Calculated properties

* TaVI6 in P-31m: HSE calculated bandgap 0.89 eV
* K4P3 in Cmcm, (021) surface: r²SCAN specific surface energy 0.24 J/m2
* Sr2F5 in Ibam, (1 3 0) facet: r²SCAN specific surface energy 0.52 J/m2
* Nb2Y2C3 in C2/m, (2 0 -1) facet: r²SCAN specific surface energy 1.96 J/m2